Computed values

Formula, Symmetry, Theory, Result, experimental value
orthorhombic TeO₂, No. 62, r2SCAN+D4, ρ_calc 6.15 g cm⁻³; E_hull (compound itself excluded from the hull) 71 meV/atom, "TeO2 (paratellurite, P41212): density 6.017 g/cm³ (calculated from X-ray cell)"
tetragonal Li₂Ba₂OTe₂, No. 139, r2SCAN+rVV10, ρ_calc 4.81 g cm⁻³; E_hull (compound itself excluded from the hull) 203 meV/atom; cohesive energy per atom 4.09 eV per atom, -
triclinic Co₂O₃, No. 2, r2SCAN+U, net spin moment 0.8 μ_B/atom, -
trigonal NaLiThN₂, No. 164, DFT-r2SCAN, r2SCAN high-frequency relative permittivity 6.10, -
FePdIr2O6, Cmmm, r2SCAN+U, maximum local magnetic moment 3.50 μ_B; saturation magnetization 0.24 T; magnitude of the spin polarization at the Fermi level 72 %; energy of the lowest non-ferromagnetic order relative to the ferromagnetic state 119 meV per magnetic atom, -
monoclinic BaGa₂Ge₄, No. 12, DFT-PBEsol, heat of formation -0.2 eV per atom, -
hexagonal U₅Ge₃Si, No. 193, DFT-PBE, heat of formation -0.2 eV per atom, -
monoclinic SrMg₂Al₂N₄, No. 8, DFT-HSE06, computed energy band gap 3.7 eV, -